DFT results

amorphous Si3N4 with 4.3 NH2 and 4.3 NH per nm², reaction N-H* + SiH(NMe2)3 → N-Si(NMe2)3* + H2 (SiH(NMe2)3 = tris(dimethylamino)silane), 1.16 nm² cell, gas at 10 Pa by transition-state theory on HSE06-D3(BJ)//r2SCAN+rVV10 (remark: r2SCAN+rVV10 missed its lab check on sticking probabilities; its edge-sharing tetrahedra may be unusually reactive; one patch of a glass that a learned potential made; the adsorbed and transition states count from slightly different forms of the surface; the slab has a lower form; with estimated vibrations) -> log10 of the rate constant of the reaction from the adsorbed state in s⁻¹ (250 °C) -5.5
amorphous TiO2 with 4.1 OH/nm², functionalized by O-H* + MoO2Cl2 → O-MoO2Cl* + HCl, reaction MoO2Cl* + H2 → MoHOCl(OH)*, surface cell area 1.46 nm², p = 10 Pa by transition-state theory on ωB97M-V//r2SCAN+rVV10 (remark: not checked against measurements; one patch of a glass that a learned potential made; the precursor's own reaction is doubtful; with estimated vibrations) -> log10 of the rate constant of the reaction from the adsorbed state in s⁻¹ (250 °C) -7.4
bare (110) face of molybdenum, reaction Si(nBu)(OH)3 → Si(nBu)(OH)2* + OH* (Si(nBu)(OH)3 = butyltrihydroxysilane), surface cell area 1.12 nm², p = 10 Pa by transition-state theory on rev-vdW-DF2//r2SCAN+rVV10 (remark: this method missed its lab check on sticking probabilities) -> log10 of the rate constant of the reaction from the adsorbed state in s⁻¹ (250 °C) 11.6
amorphous MoO3, OH coverage 4.1 nm⁻² (native MoOx model), reaction Hf(NMe2)4 → Hf(NMe2)3* + NMe2* (Hf(NMe2)4 = tetrakis(dimethylamido)hafnium), surface cell area 1.46 nm², p = 10 Pa by transition-state theory on rev-vdW-DF2//r2SCAN+rVV10 (remark: this method missed its lab check on sticking probabilities; an electron probably moves on adsorption; from a constrained structure, not a true saddle; one patch of a glass that a learned potential made; with estimated vibrations) -> log10 of the rate constant of the reaction from the adsorbed state in s⁻¹ (250 °C) 5.5
AlN(0001), with NH2 on three in four of the top Al atoms and NH3 on the rest, reaction N-H* + Ru(C6H6)(chd) → N-Ru(chd)(C6H6·H)* (Ru(C6H6)(chd) = (benzene)(1,3-cyclohexadiene)ruthenium), 1.00 nm² cell, gas at 10 Pa by transition-state theory on optB88-vdW//r2SCAN+rVV10 (remark: r2SCAN+rVV10 missed its lab check on sticking probabilities; a higher saddle may lie on the way; a lower path may exist; the polar slab has an unscreened field; with estimated vibrations) -> log10 of the rate constant of the reaction from the adsorbed state in s⁻¹ (250 °C) -19.6
amorphous HfO2 with 6.7 OH per nm², reaction GeH4 → GeH3* + H*, 1.19 nm² cell, gas at 10 Pa by transition-state theory on rev-vdW-DF2//r2SCAN+rVV10 (remark: this method missed its lab check on sticking probabilities; one patch of a glass that a learned potential made; with estimated vibrations) -> log10 of the rate constant of the reaction from the adsorbed state in s⁻¹ (250 °C) -3.3
bare TiN(100), reaction [C8H10N]* + Ru(EtCp)2 → EtCp* + [C8H10N]Ru(EtCp)* (Ru(EtCp)2 = bis(ethylcyclopentadienyl)ruthenium) at a full inhibitor layer of N,N-dimethylaniline (bound by PhNMe2 → C8H10N* + ½ H2; 2.2 per nm²), less one molecule per cell,, 1.78 nm² cell, gas at 10 Pa by transition-state theory on optB88-vdW//r2SCAN+rVV10 (remark: not checked against measurements; from a constrained structure, not a true saddle; its electronic state is in doubt; with estimated vibrations) -> log10 of the rate constant of the reaction from the adsorbed state in s⁻¹ (250 °C) -39.0
amorphous SiO2 with 4.1×10¹⁴ OH/cm², reaction O-[C3H9Si]* + Ru(dmpd)2 → O-Ru(dmpd)* + [C3H9Si]dmpd (Ru(dmpd)2 = bis(2,4-dimethylpentadienyl)ruthenium) at a full inhibitor layer of (dimethylamino)trimethylsilane (bound by SiMe3(NMe2) + H* → SiC3H9* + C2H7N; 2.8 per nm²), less one molecule per cell,, surface cell area 1.45 nm², p = 10 Pa by transition-state theory on optB88-vdW//r2SCAN+rVV10 (remark: not checked against measurements; from a constrained structure, not a true saddle; one patch of a glass that a learned potential made; the slab has a lower form; with estimated vibrations) -> log10 of the rate constant of the reaction from the adsorbed state in s⁻¹ (250 °C) -13.9